{"formula": "Ba2NiP (11-20)", "sg": "R3m", "case": "thickness t = 8.2 Å", "xc": "rev-vdW-DF2", "work function φ [eV]": 2.6}
{"formula": "Sc2PBi (11-20)", "sg": "P6_3/mmc", "case": "thickness t = 7.6 Å", "xc": "r2SCAN", "work function φ [eV]": 4.1}
{"formula": "Fe5Co6Si (001)", "sg": "Immm", "case": "thickness t = 17.7 Å", "xc": "HSE06", "work function φ [eV]": 4.7}
{"formula": "TiV2Se6", "case": "sheet", "xc": "MS-B86bl", "work function φ [eV]": 5.2}
{"formula": "VMo2B2", "sg": "P4/mbm", "case": "(101) surface, 6.9 Å film", "xc": "r2SCAN", "work function φ [eV]": 3.9}
{"formula": "Sc2FeAg", "sg": "P4/mmm", "case": "(110) surface, 6.6 Å film", "xc": "LDA", "remark": "doubtful", "work function φ [eV]": 4.1}
{"formula": "Heusler HfPd2Al (110)", "case": "thickness t = 4.5 Å", "xc": "PBEsol", "work function φ [eV]": 4.1}
{"formula": "Ba3Zn4Ge2 (110)", "sg": "C2/m", "case": "thickness t = 8.2 Å", "xc": "HISS", "work function φ [eV]": 3.1}
{"formula": "La4Ir2Rh (110)", "sg": "C2/m", "case": "thickness t = 12.2 Å", "xc": "r2SCAN", "work function φ [eV]": 2.6}
{"formula": "RuNiSi", "case": "slab cut parallel to the (001) plane, ≈10-Å-thick layer, indices in the ordered crystal's lattice basis", "xc": "mBEEF", "work function φ [eV]": 4.8}
{"formula": "Ni6SnTe2 (100)", "sg": "I4mm", "case": "thickness t = 7.5 Å", "xc": "PBEsol", "work function φ [eV]": 4.6}
{"formula": "SrScAs (100)", "sg": "P4/nmm", "case": "thickness t = 14.9 Å", "xc": "r2SCAN+D3(BJ)-ATM", "work function φ [eV]": 3.2}
{"formula": "indium bismuthide (InBi)", "case": "slab cut parallel to the (010) plane, ≈8-Å-thick layer, indices in the ordered crystal's lattice basis", "xc": "HSE06", "work function φ [eV]": 4.3}
{"formula": "Y2PtTe", "case": "slab cut parallel to the (11-20) plane, thickness: approx. 10 Å, indexing: ordered cell, substitution: Sn for outermost Pt", "xc": "HSE06", "work function φ [eV]": 3.8}
{"formula": "Pd2CuAl (100)", "sg": "I4/mmm", "case": "thickness t = 12.0 Å", "xc": "HSE06", "work function φ [eV]": 4.5}
{"formula": "HfZr2TiN4", "sg": "C2/m", "case": "(010) surface, 7.9 Å film", "xc": "SOGGA", "work function φ [eV]": 3.2}